Simulation summary

V_O + N near the interface of a-Al2O3 on a-In3GaZn2O8, 0.4 Å into the amorphous Al2O3 from interface 2; DFT-r2SCAN (remark: one site in one model; shallow levels aren't counted; includes a wider rearrangement of the stack); thermodynamically stable charge state with E_F at the valence band maximum of amorphous In3GaZn2O8 4 e; thermodynamically stable charge state for E_F at the a-In3GaZn2O8 CBM -1 e
V_O + H near the interface of a-HfO2 on a-In3GaZn2O8, 0.0 Å into the amorphous HfO2 from interface 2; TASK (remark: one site in one model; shallow levels aren't counted; the passivant doesn't stay bonded at the defect; includes a wider rearrangement of the stack); thermodynamically stable charge state with E_F at the valence band maximum of amorphous In3GaZn2O8 3 e; thermodynamically stable charge state for E_F at the a-In3GaZn2O8 CBM 1 e